Gd2BiO2 in I4/mmm
functional: HSE06
theoretical energy band gap: 0.00 eV